BT4 (space group Pmmn) by DFT (r2SCAN) -> density 4.50 g/cm³, energy above competing phases 4 meV/atom, cohesive energy 6.68 eV/atom; vs experimental value: density 4.6 g/cm³ (pycnometric)
strontium ferrate(IV) (space group R3m) by DFT (r2SCAN) -> density 5.37 g/cm³, energy above competing phases 38 meV/atom, cohesive energy 5.24 eV/atom; vs experimental value: SrFeO3 (perovskite, Pm-3m): density 5.488 g/cm³ (from unit-cell volume)
Ca₂P₂Se₆ (space group P2₁/c) by r2SCAN, on the structure from r2SCAN, of the electrons alone -> refractive index in r2SCAN 2.476, birefringence in r2SCAN 0.060
BCTSe (space group Ama2) by r2SCAN+rVV10 -> density 5.56 g/cm³, energy above competing phases -1 meV/atom, cohesive energy 3.97 eV/atom; vs experimental value: density 5.555 g/cm³ (orthorhombic, calculated from X-ray cell)
Cu2CdI4 (space group I-42m) by DD-r2SCANH with spin-orbit coupling -> excess of the least direct gap over the band gap by DD-r2SCANH 0.00 eV
Cs4Cu2Cd5Se8 (space group I222) by r2SCAN+rVV10 -> net moment 0.00 μB/atom
CdFeMo₂O₈ (space group P2) by r2SCAN+U -> calculated band gap 1.27 eV
ScMnCo2Ge2 (space group Pmn21) by DFT (r2SCAN) -> net moment 0.00 μB/atom
BPt₂ (space group P6₃/mmc) by DFT (r2SCAN) -> density 17.36 g/cm³, energy above competing phases 91 meV/atom, cohesive energy 6.04 eV/atom, states at Fermi level 0.60 per eV per atom
Ba₂Pb (space group Fm-3m) by hybrid DFT (HSE06) -> calculated least direct gap 0.45 eV
Al₂Gd (space group P6/mmm) by DFT-PBE -> energy of formation -0.49 eV/atom
CN₄Th₂ (space group P-3m1) by r2SCAN+rVV10 -> volume 16.2 Å³/atom